## missing O atom near the interface of an Al2O3 film on GaN(0001), interface 1, GaN (0001) (Ga face)/amorphous Al2O3, d = 3.6 Å into the Al2O3, site bonded to 3 Al atoms, Fermi level at the VBM of GaN, against O2 molecules
DFT-HSE06 results
remark: one site in one model; not checked against measurements
formation energy of the +1 charge state: 3.62 eV
formation energy of the 0 charge state: 6.21 eV

## (101) face of low cristobalite (SiO2) bearing 4.9 F atoms per nm², etch step (*O)2SiF2 + COF2(g) → (*O)SiF3 + *OCOF (COF2 breaking the Si-O back bond; once the site has reacted with 1 HF), 1.63 nm² surface cell
r2SCAN+rVV10 results
Si-F distance at the transition state (a bond that the reaction forms): 1.81 Å
O-C distance at the transition state (a bond that the reaction forms): 1.72 Å
fluorine–carbon separation in the transition state for the bond that breaks: 1.67 Å
silicon–oxygen separation in the transition state for the bond that breaks: 1.79 Å
lower bound on the wavenumber of the unstable (imaginary) mode at the TS: 288 cm^-1

## Cl at a Σ = 7 (321)[-111] symmetric tilt boundary in BCC Mo, one solute per 0.93 nm² of boundary area
RPBE results
remark: only its sign in r2SCAN was checked against measurements
free-surface minus interface segregation energy per solute atom (Rice-Wang, negative = embrittling), with the solute at its as-cleaved surface site: -3.93 eV

## amorphous indium gallium zinc oxide with an atomic ratio of In:Ga:Zn = 3:1:2, O atom (bonded to 3 In and 1 Zn at 1.94 to 2.33 Å), quenched structure 1, no defects
HSE06 on r2SCAN geometries results
remark: such values missed their lab check; a learned potential made the glass
¹⁷O C_Q: 1.76 MHz

## amorphous Ga-Zn oxide (Ga:Zn = 1:5), O atom (neighbours Ga at 1.85 Å (which has 4 O), Zn at 1.90 Å (4 O), Zn at 1.92 Å (3 O); 2.45 Å from the defect) at interstitial H (charge 0; as H on metal; nearest metals Zn at 1.6 Å, Zn at 1.7 Å, Zn at 2.6 Å, Zn at 2.7 Å and Ga at 3.3 Å)
HSE06 on r2SCAN geometries results
remark: a learned potential made the glass; the structure isn't a minimum in HSE06; this form is never the stable one in HSE06
A_iso(¹⁷O): -10.8 MHz
smallest-magnitude ¹⁷O A-tensor principal component: 8.1 MHz
¹⁷O HFC tensor principal value of intermediate magnitude: 8.4 MHz
principal value of A(¹⁷O) with the largest magnitude: -49.0 MHz

## SiH(CH3)2 adsorbed on Ru(0001)
RPBE//rev-vdW-DF2 results
remark: the same calculation in rev-vdW-DF2 missed its lab check
reaction energy to form it from the gases CH4, SiH4 and H2: -0.43 eV

## pseudomorphic iridium on rhodium (100)
r2SCAN+rVV10 results
remark: this method missed its lab check on wetting
per-atom energy of deposited monolayer 1 relative to the unstrained bulk metal (negative if the film wets the substrate): 0.25 eV
formation energy per atom of monolayer 2 relative to the unstrained bulk metal: 0.00 eV
formation energy per atom of monolayer 3 relative to the unstrained bulk metal: 0.02 eV
change in surface free energy from the first ML at 0 K, with the metal chemical potential set to the bulk metal: 0.56 J/m^2
cohesive energy per atom of the first monolayer on the substrate, including film–substrate bonding, vs. free atoms (positive = bound): 7.33 eV
energy cost per atom of placing the first monolayer in the second layer, with the substrate's top layer above it: -0.31 eV

## gaseous MnBr(CO), name: bromo(carbonyl)manganese
ωB97M-V//ωB97X-D3(BJ) results
energy change on structural relaxation of the cation after vertical ionization: -0.55 eV

## (0001) surface of β-Si3N4 bearing 6.0 NH2 and 6.0 NH per square nanometer, band of the antisymmetric N-H stretch of hydrogen-bonded NH2 bonded to Hf and Si (one mode per cell) at the reacting site before the step N-HfCl3* + NH3 → N-HfCl2(NH2)* + HCl (earlier: HfCl4 binds at N-H and loses Cl as HCl), cell area 1.5 nm²
r2SCAN+rVV10 results
remark: such values missed their lab check in r2SCAN+rVV10; rough for a hydrogen-bonded group
Morse estimate of the anharmonic vibrational wave number: 3301 cm^-1

## Al [Fm-3m], Mg on Al's site at the coherent twin boundary on (111)
r2SCAN (VASP) results
remark: not checked against measurements
segregation energy at the site closest to the fault plane (negative = bound): 0.008 eV
E_seg at the most stable site near the fault, negative for binding: -0.035 eV

## gas-phase dissociative electron attachment e⁻ + TiCpCl → TiCp⁻ + Cl
PBE0-D3(BJ)//ωB97X-D3(BJ) results
remark: not checked against measurements; a ground state's spin is unsure
minimum energy thermochemically required for the reaction at 0 K: 5.11 eV

## second transition state in the aqueous cleavage of the Ge-Si bond of Ge(SiH3)(OH)2-SiH3 (a cluster model of SiGe) by two HF, 3 further explicit waters, etchant at 1 mol/L, its parts already together, direct path with no adduct; at this point: 2 H transfers
ωB97M-V/SMD//B3LYP-D4 results
intrinsic atomic orbital partial charge on the central germanium atom: 1.37 e
IAO charge on the leaving Si: -0.10 e

## HfZrO4 [Pc], C on O's site next to F on O's site, polar orthorhombic phase, Hf and Zr in alternate (001) planes, charge -3, on the O site with 2 Hf at 2.12 to 2.24 Å and 2 Zr at 2.15 to 2.26 Å and the O site with 2 Hf at 2.04 to 2.13 Å and 1 Zr at 2.17 Å
DFT-r2SCAN results
remark: such values missed their lab check
initial-state ΔBE(O 1s) vs. defect-free crystal (single atom at r = 1.9 Å from defect center): -0.32 eV
initial-state ΔBE(O 1s) vs. defect-free crystal (single atom at r = 2.0 Å from defect center): -0.42 eV
initial-state ΔBE(O 1s) vs. defect-free crystal (single atom at r = 2.9 Å from defect center): -0.69 eV
initial-state ΔBE(O 1s) vs. defect-free crystal (single atom at r = 3.3 Å from defect center): -0.30 eV
initial-state ΔBE(O 1s) vs. defect-free crystal (single atom at r = 3.4 Å from defect center): -0.36 eV
initial-state ΔBE(O 1s) vs. defect-free crystal (single atom at r = 3.8 Å from defect center): -0.38 eV

## O vacancy near the interface of the (001) face of monoclinic HfO2 on amorphous SiO2, at a depth of 3.4 Å in amorphous SiO2 from interface 1, 2-fold coordinated by Si
DFT-HSE06 results
remark: one site in one model; one charge is only metastable; this method missed its lab check; includes rebonding
offset ΔQ of the potential energy minima in the configuration coordinate diagram, 0/-2: 20.6 amu^½ Å

## C54 TiSi2 [Fddd], Nb on Ti's site
DFT-PBEsol results
remark: not checked against measurements
relaxation volume: 1.7 Å3
dE_f/dε for biaxial strain in the (001) plane, tension positive: -29 meV/%
slope of defect formation energy vs. axial tensile strain, uniaxial stress in the [100] direction: -16 meV/%

## amorphous indium gallium zinc oxide with an atomic ratio of In:Ga:Zn = 1:3:2, Zn atom (bonded to 4 O; 3.28 Å from the defect) at an O vacancy holding one H (charge +1; as H on metal; the missing O was bonded to 2 Ga and 1 Zn; nearest metals Ga at 1.7 Å, Zn at 1.9 Å, Ga at 2.1 Å, Ga at 2.9 Å and In at 3.5 Å)
LAK on r2SCAN geometries results
remark: such values missed their lab check; a learned potential made the glass
QCC C_Q for Zn-67: 23.4 MHz